Computed values

YHSe2 (P21/m, no. 11) by rVV10 => cell volume per atom 24.4 A^3/atom
K3Ta2NbO9 (Cmmm, no. 65) by r²SCAN => formation energy -2.87 eV per atom
NaAgO2 (C2/c, no. 15) by LDA => speed of sound (shear waves, polycrystal) 1.962 km s⁻¹, Debye temperature derived from elastic moduli 272.2 K
AlYSn2 (I4/mmm), on the lattice of MgYSn2 by optB88-vdW => electronic density of states near the Fermi level (within about 0.2 eV) 0.441 states/eV per atom, mean Fermi velocity ⟨v_F⟩ 7.568 10⁵ m/s
CdHgZn4S6 (P3m1) by Stillinger-Weber (force field) => bulk elastic modulus 83 GPa
Ti2CuAg3 (P-6m2, no. 187), -0.75% biaxial strain in the (11-20) plane by TM => electronic density of states near the Fermi level (within about 0.2 eV) 0.742 states/eV per atom, elastic strain energy 1.671 meV per atom, mean biaxial stress (tension positive) -1.971 GPa
WIr3 (Pm-3m, no. 221) by r²SCAN => electronic density of states near the Fermi level (within about 0.2 eV) 0.662 states/eV per atom, mean Fermi velocity ⟨v_F⟩ 4.757 10⁵ m/s
SrCa3Zn2 (P4/mmm, no. 123) by r²SCAN => basal-plane ρ_e-ph at room temperature 22.81 micro-ohm cm, 300 K lattice-scattering resistivity along c 27.10 micro-ohm cm, λ 0.320, 300 K electron mean free path 7.090 nm
Ba3SrN4I2 (P1, no. 1) by r²SCAN => min. optical phonon freq. at Γ (imag. as negative) 53.37 cm^-1
NaAuTe (F-43m, no. 216) by GGA-PBEsol => bulk elastic modulus 53 GPa
Y6LuScO2 (Fm-3m, no. 225) by r²SCAN => calculated band gap 0.00 eV
GeSi3 (C2/m, no. 12) by GGA-PBEsol => formation energy 0.01 eV per atom
LaAgO (P4/nmm) by r²SCAN => min. optical phonon freq. at Γ (imag. as negative) 44.28 cm^-1
NbV3Ni8 (Immm, no. 71) by HSE => cell volume per atom 11.6 A^3/atom
AlNbO4 (F-43m) by BLYP => min. optical phonon freq. at Γ (imag. as negative) 54.69 cm^-1
InGaAlVAs4 (Pm, no. 6), +2.4% uniaxial strain along [100] by r²SCAN (remark: without LO-TO splitting) => ω_max(Γ) 345 cm^-1